Computed values

| formula | symmetry | system | theory | remark | result |
|---|---|---|---|---|---|
| Pb2Ge2PAs3 | C2 | in the unit cell of Cd2Ge2PAs3 | r2SCAN meta-GGA | - | DOS within ~0.2 eV of E_F 0.131 states/eV per atom |
| ZrScRh10 intermetallic | C2/m | -0.75% uniaxial strain parallel to [100] | DFT (PBEsol) | - | volume 14.3 Å³/atom |
| WRuCu2 intermetallic | Ama2 | - | SevenNet-l3i5 (machine-learned potential) | - | volume 13.5 Å³/atom |
| CaZn3S2Se2 | R3m | - | r²SCAN+rVV10 | - | computed min. direct gap 1.674 eV |
| potassium beryllium antimonide (KBeSb) | P6_3/mmc | - | EV93 | - | m_e* 0.49 m0 |
| AuS2I | C222_1 | - | BEEF-vdW | - | volume 33.1 Å³/atom |
| Ba2SeH2 | I4/mmm | biaxial ε_∥ = -1%, (100) plane | DFT (PBEsol) | - | volume 22.8 Å³/atom |
| In3Al2N5 | Imm2 | - | DFT (PBEsol) | - | maximum zone-centre phonon frequency ω_max of the modelled cell 700.8 1/cm |
| hafnium ruthenium silicide (Hf2RuSi2) | Immm | - | r²SCAN+rVV10 | - | formation energy -0.92 eV/atom |
| Ca2CuO3 | Immm | -3% uniaxial strain along [100] | HSE06 hybrid DFT | - | DOS within ~0.2 eV of E_F 0.087 states/eV per atom; ΔE vs. the undeformed cell 6.657 meV atom⁻¹; uniaxial stress σ (positive in tension) -5.832 GPa |
| LiAl3As2Se2 | P-4m2 | - | LC-ωPBE | - | computed VBM–CBM gap 7.23 eV |
| AuCu4 | I4/m | - | r2SCAN meta-GGA | - | formation energy -0.02 eV/atom |
| scandium sulfide (Sc3S2) | R-3m | - | HSE06 hybrid DFT | without LO-TO splitting | highest optical phonon frequency at Γ 339 1/cm |
| Li3InMn4Sn4 | I4mm | - | rev-vdW-DF2 | - | magnetization M 1.08 μB per atom |
| Y3ZnAl2 intermetallic | P4/mmm | - | DFT (PBEsol) | without LO-TO splitting | highest optical phonon frequency at Γ 240 1/cm |
| Na2RbPS4 | I-42m | - | PET-OMat-S (machine-learned potential) | without LO-TO splitting | highest optical phonon frequency at Γ 515 1/cm |